[GGA-PBEsol] boundary diffusion of W along the Σ13 (510)[001] symmetric tilt GB in body-centered cubic Mo (remark: the same calculation in r2SCAN missed its lab check; may depend on the cell's width): W interstitial(cy) migration barrier along [1-50] = 3.92 eV